First-principles data

crystal & space group & system & method & result & measured \\
\hline
monoclinic Na$_7$Bi$_3$O$_{10}$ & C2 & - & r²SCAN & calculated minimum direct energy gap 1.51 eV & - \\
Sr2MnTeO6 & I4/m & - & r2SCAN+U & volume per atom 13.0 Å³/atom & - \\
triclinic K$_3$(B$_2$H$_7$)(B$_{12}$H$_{12}$) & P1 & no spin & r²SCAN & volume per atom 10.7 Å³/atom & - \\
Zr2CoAs & P21/m & - & r²SCAN & formation energy -0.81 eV/atom & - \\
cubic rubidium hexachloroantimonate(V) & F$\bar{4}$3m & - & PBE & formation energy -1.11 eV/atom & - \\
monoclinic yttrium orthoniobate & P2/c & - & PBEsol & density 5.66 g cm⁻³ & YNbO4 (C2/c): density 5.52 g/cm³ \\
Cs2CuInCl6 & R-3m & - & HSE06 & calculated minimum direct energy gap 1.85 eV & - \\
hexagonal VOs$_3$ & P6$_3$/mmc & - & PBE & shear modulus 164 GPa; E 425 GPa & - \\
Li4ZnF6 & R3 & - & r²SCAN & magnetic moment 0.00 μ_B/atom & - \\
rhombohedral LiLa$_2$NbO$_6$ & R$\bar{3}$ & - & G₀W₀@r2SCAN, before the exciton & calculated G₀W₀ quasiparticle gap (excitonic effects neglected) 5.74 eV & - \\
trigonal Ni$_3$Ga$_3$SnGe$_2$ & P3m1 & - & r²SCAN & formation energy -0.24 eV/atom & - \\
monoclinic Sr$_2$CdUO$_6$ & P2$_1$/c & - & HSE06 & calculated minimum direct energy gap 3.79 eV & - \\